Simulation summary

- CaThF6 (Pmma): DFT (PBEsol) density 6.46 g/cm³
- Ni-lizardite (Ni3Si2O5(OH)4): r²SCAN+rVV10 density 3.65 g/cm³, energy above competing phases -24 meV/atom, cohesive energy 5.11 eV/atom
- B2 Ca1 H2 O5 (I-42m): r2SCAN meta-GGA density 2.55 g/cm³, energy above competing phases 115 meV/atom, cohesive energy 5.59 eV/atom
- B6 O11 Si1 (C2): r2SCAN meta-GGA density 1.10 g/cm³, energy above competing phases 34 meV/atom, cohesive energy 6.65 eV/atom
- Al1 Cu5 Pt4 (P4/m): r2SCAN meta-GGA density 14.12 g/cm³, energy above competing phases 18 meV/atom, cohesive energy 4.96 eV/atom, states at Fermi level 0.37 per eV per atom
- B1 Gd3 Sb1 (Pm-3m): r2SCAN meta-GGA density 7.81 g/cm³, cohesive energy 4.74 eV/atom, states at Fermi level 0.40 per eV per atom
- Be6 Ni11 Y2 (R-3m): r2SCAN meta-GGA density 6.80 g/cm³, energy above competing phases 110 meV/atom, cohesive energy 4.64 eV/atom, states at Fermi level 0.68 per eV per atom
- Ni3 Zr1 (P63/mmc): r2SCAN meta-GGA density 8.66 g/cm³, energy above competing phases 16 meV/atom, cohesive energy 5.34 eV/atom, states at Fermi level 0.31 per eV per atom
- Fe7 O12 Ti1 (R3m): r²SCAN+U density 4.82 g/cm³
- Co2 Li1 O3 (P-3m1): r²SCAN+U+rVV10 density 5.32 g/cm³, energy above competing phases 127 meV/atom, states at Fermi level 0.25 per eV per atom
- F4 Mn1 Sn1 (Cc): r2SCAN meta-GGA density 4.85 g/cm³, energy above competing phases 86 meV/atom, cohesive energy 4.23 eV/atom
- Eu1 Mg1 Si1 (Pnma): r2SCAN meta-GGA density 4.76 g/cm³, energy above competing phases -63 meV/atom, cohesive energy 3.37 eV/atom, states at Fermi level 0.44 per eV per atom
- Ir3 La2 Si2 (Amm2): DFT (PBE) density 10.65 g/cm³, cohesive energy 6.60 eV/atom, states at Fermi level 0.61 per eV per atom
- Cu1 S2 Tl1 (Pna21): DFT (PBE) density 5.98 g/cm³, energy above competing phases 11 meV/atom, cohesive energy 3.13 eV/atom, states at Fermi level 0.042 per eV per atom; vs experiment: Cu1 S2 Tl1 (chalcopyrite, I-42d): density 6.32 g/cm³
- La1 Pt2 (P6/mmm): r2SCAN meta-GGA density 12.74 g/cm³, energy above competing phases 80 meV/atom, cohesive energy 6.18 eV/atom, states at Fermi level 1.06 per eV per atom
- Li1 Ru1 Sn4 (I4/mcm): DFT (PBE) density 7.61 g/cm³, energy above competing phases -30 meV/atom, cohesive energy 3.75 eV/atom, states at Fermi level 0.42 per eV per atom
- Br2 Ti1 (Fd-3m): r²SCAN+U+rVV10 density 4.22 g/cm³, energy above competing phases 9 meV/atom; vs experiment: Br2 Ti1 (CdI2 type, P-3m1): density 4.66 g/cm³ (X-ray diffraction)
- ilmenite-type NiTiO3: r²SCAN+rVV10 density 5.17 g/cm³, energy above competing phases -13 meV/atom, cohesive energy 6.20 eV/atom; vs experiment: density 5 g/cm³ (hexagonal, 298 K)
- Na3LuI6 (C2): r²SCAN+rVV10 density 4.54 g/cm³, energy above competing phases 27 meV/atom, cohesive energy 3.14 eV/atom
- Li2Cu5S5 (P3m1): DFT (PBEsol) density 4.47 g/cm³, states at Fermi level 0.50 per eV per atom
- TcOCl2·2H2O (C2/m): r²SCAN+rVV10 density 2.94 g/cm³, energy above competing phases 45 meV/atom, cohesive energy 3.84 eV/atom, states at Fermi level 0.10 per eV per atom
- La5Pt2Ge (I4/mcm), no spin: DFT (PBE) density 8.46 g/cm³, cohesive energy 5.33 eV/atom, states at Fermi level 0.82 per eV per atom
- Bi2O3 (C2): DFT (PBE) density 9.71 g/cm³, energy above competing phases 82 meV/atom, cohesive energy 4.00 eV/atom; vs experiment: Bi2O3 (P21/c): cohesive energy 1735.6 kJ/mol (298 K, standard enthalpy of atomisation); Bi2O3 (α (bismite), P21/c): density 9.371 g/cm³ (298 K, X-ray density)
- Mo3 O8 (Cmmm): r2SCAN meta-GGA density 4.72 g/cm³, energy above competing phases 32 meV/atom, cohesive energy 5.68 eV/atom, states at Fermi level 0.24 per eV per atom